Calculated properties

Co₄LuGe₇ in P4̄3m
functional: r2SCAN
density: 8.24 g/cm³
energy above competing phases: 155 meV/atom
cohesive energy: 4.29 eV/atom
states at Fermi level: 0.45 per eV per atom